Computed values

| Formula | Symmetry | System | Method | Surface energy [J/m²] |
|---|---|---|---|---|
| Sc3P | Pnma | (120) surface | r²SCAN | 1.53 |
| Sc₆In₂O (110) surface | Fm3̄m | - | r²SCAN | 1.33 |